Simulation summary

Q: What does HSE06 give for a nitrogen atom occupying an oxygen lattice site complexed with a fluorine atom occupying an oxygen lattice site (N$_{O}$–F$_{O}$) in m-HfO$_{2}$ (remark: F_O–N_O(+6) may not be converged; the host may rearrange around N_O(+6); N_O(+6) may not be converged)?
A: The complex binding energy for Fermi level at the host's own trapped hole's level (positive = bound) is -1.04 eV.